First-principles data

Ru(0001) (clean surface), reaction CH3S* + H2 → MeSH + H* at a full inhibitor layer of methanethiol (bound by MeSH → CH3S* + ½ H2; 6.3 per nm²), 1.57 nm² cell
functional: r2SCAN+rVV10
remark: this method missed its lab check on layers' densities and losses
activation barrier (from the adsorbed state): 0.69 eV
transition-state energy (relative to the separated reactants): 0.59 eV
largest barrier from a minimum on the path itself: 1.00 eV
reaction energy (from the separated reactants to the adsorbed products): 0.28 eV
reaction energy (from the separated reactants to the separated products): 1.38 eV
desorption energy of the gaseous product: 1.10 eV

TiN(111) whose next N layer is entirely O, with one O in three carrying H, and with the surface product of O-H* + MoOCl₄ → O-MoOCl₃* + HCl, reaction MoOCl3* + H2 → MoHOCl2* + HCl, 0.93 nm² cell
functional: rev-vdW-DF2//r2SCAN+rVV10
remark: not checked against measurements; the precursor's own reaction is doubtful; the reference surface relaxed to a lower form
transition-state energy (relative to the separated reactants): 0.97 eV
reaction energy (from the separated reactants to the adsorbed products): 0.45 eV
reaction energy (from the separated reactants to the separated products): 0.88 eV
desorption energy of the gaseous product: 0.43 eV

a-HfO₂ slab with 6.7 surface OH per nm², (dimethylamino)dimethyl(3,3,3-trifluoropropyl)silane adsorbed, 1.19 nm² cell
functional: r2SCAN+rVV10
remark: one patch of a glass that a learned potential made
change in the cell's dipole moment on adsorption (positive if its positive end points outward): 0.25 e Å
zero-point correction to the adsorption energy: 0.09 eV
harmonic entropy of adsorption (250 °C, 1 bar): -233 J/(mol K)

a-SiO₂ slab with 4.1 surface OH per nm², dicarbonyl(methylcyclopentadienyl)(nitrosyl)molybdenum adsorbed on a full inhibitor layer of (dimethylamino)trimethylsilane (bound by SiMe3(NMe2) + H* → SiC3H9* + C2H7N; 2.8 per nm²), 1.45 nm² cell
functional: transition-state theory on r2SCAN+rVV10
remark: not checked against measurements; one patch of a glass that a learned potential made; the slab has a lower form; with estimated vibrations
log10 of the rate constant of molecular desorption in s⁻¹ (150 °C): 12.5

Cu(111) (clean surface), HfCl4 adsorbed on a full inhibitor layer of thiophene (bound by thiophene → C4H3S* + ½ H2; 4.7 per nm²), 1.48 nm² cell
functional: r2SCAN+rVV10
shortest distance from the molecule's Hf to an inhibitor's C: 2.85 Å
height of the precursor's Hf above the undisturbed layer's top heavy atom: 2.0 Å
net Bader charge of the adsorbed molecule: -0.08 e

clean distorted cubic-phase TaN(100), MoO2Cl2 adsorbed on a full inhibitor layer of (dimethylamino)trimethylsilane (bound by SiMe3(NMe2) → SiC5H14N* + ½ H2; 1.9 per nm²), less one molecule per cell,, 1.54 nm² cell
functional: rev-vdW-DF2//r2SCAN+rVV10
remark: not checked against measurements; a better pose may have been missed; its electronic state is in doubt; the ideal slab's distortion is peculiar to this cell
molecular adsorption energy (negative if bound): -4.84 eV

hydroxylated rutile SnO2(110), with 4.7 terminal OH and 4.7 bridging OH per nm², reaction O-H* + HfCl4 → O-HfCl3* + HCl at a full inhibitor layer of (dimethylamino)trimethylsilane (bound by SiMe3(NMe2) + H* → SiC3H9* + C2H7N; 2.3 per nm²), 1.29 nm² cell, gas at 10 Pa
functional: transition-state theory on optB88-vdW//r2SCAN+rVV10
remark: not checked against measurements; from a constrained structure, not a true saddle; sensitive to the slab's thickness; with estimated vibrations
log10 of the rate constant of the reaction from the adsorbed state in s⁻¹ (250 °C): -5.5

bare CoSi2(111), ending in a Si-Co-Si trilayer, reaction C4H9S* → C4H9* + S* at a full inhibitor layer of butanethiol (bound by BuSH → C4H9S* + H*; 3.6 per nm²), 1.10 nm² cell
functional: transition-state theory on rev-vdW-DF2//r2SCAN+rVV10
remark: r2SCAN+rVV10 missed its lab check on layers' densities and losses; with estimated vibrations
Arrhenius activation energy of the forward reaction (250 °C): 1.36 eV
log10 of the rate constant of the forward reaction in s⁻¹ (250 °C): 0.5

Si₀.₅Ge₀.₅(100)-(2×1) slab with one H adsorbed on each atom of the surface dimers, reaction MoO2Cl2 → MoO2Cl2* (in which the surface's Ge-Si bond parts), 1.22 nm² cell
functional: HSE06-D3(BJ)//r2SCAN+rVV10
remark: r2SCAN+rVV10 missed its lab check on barriers; a spin crossing wasn't calculated; one random arrangement of the alloy
activation barrier (from the adsorbed state): 0.99 eV
transition-state energy (relative to the separated reactants): 0.32 eV

W(110) (clean surface), reaction Hf(NMe2)4 → Hf(NMe2)3* + NMe2* (Hf(NMe2)4 = tetrakis(dimethylamido)hafnium) at a full inhibitor layer of aniline (bound by aniline → C6H6N* + ½ H2; 2.7 per nm²), less one molecule per cell,, 1.48 nm² cell
functional: optB88-vdW//r2SCAN+rVV10
remark: not checked against measurements
reaction energy (from the separated reactants to the adsorbed products): -0.03 eV

dimerized Si(100)-(2×1) slab bearing one NH₂ per dimer along one side of the row and one H per dimer along the other, MoOCl4 adsorbed, 1.18 nm² cell
functional: r2SCAN+rVV10
remark: an electron probably moves on adsorption
change in the cell's dipole moment on adsorption (positive if its positive end points outward): -1.10 e Å
zero-point correction to the adsorption energy: 0.04 eV
harmonic entropy of adsorption (250 °C, 1 bar): -177 J/(mol K)

amorphous Si₃N₄ functionalized with fluorine at 4.3 atoms/nm² and NH at 4.3 groups/nm², reaction Mo(PhEt)2 → Mo(PhEt)* + PhEt (Mo(PhEt)2 = bis(ethylbenzene)molybdenum), 1.16 nm² cell
functional: ωB97M-V//r2SCAN+rVV10
remark: not checked against measurements; a structure isn't fully relaxed; its edge-sharing tetrahedra may be unusually reactive; one patch of a glass that a learned potential made; the slab has a lower form
reaction energy (from the separated reactants to the separated products): 1.13 eV

a-TiO₂ slab with 4.1 surface OH per nm², Mo(C6H6)2 adsorbed, 1.46 nm² cell, gas at 10 Pa
functional: transition-state theory on r2SCAN+rVV10
remark: not checked against measurements; a structure isn't fully relaxed; an electron probably moves on adsorption; one patch of a glass that a learned potential made; the adsorbed molecule is an ion
log10 of the equilibrium fractional coverage by the intact molecule, ignoring reactions (250 °C): -1.2

Co(0001) (clean surface), reaction MoCl5 → MoCl4* + Cl* at a full inhibitor layer of butanal (bound by butanal → C4H7O* + ½ H2; 6.1 per nm²), 1.47 nm² cell
functional: r2SCAN+rVV10
remark: an unconfirmed saddle; the inhibitors move aside, over an unknown barrier
Bader charge of the reacting Co atom at the transition state: 0.15 e
Bader charge of the reacting Mo atom at the transition state: 1.81 e
Bader charge of the reacting Cl atom at the transition state: -0.68 e

Mo(110) + (2×1)-O(3-fold hollow) at θ = 1/2, reaction Ru(tmm)(CO)3 → Ru(tmm)(CO)2* + CO* (Ru(tmm)(CO)3 = tricarbonyl(trimethylenemethane)ruthenium), 1.12 nm² cell
functional: rev-vdW-DF2//r2SCAN+rVV10
remark: not checked against measurements
reaction energy (from the separated reactants to the adsorbed products): -0.91 eV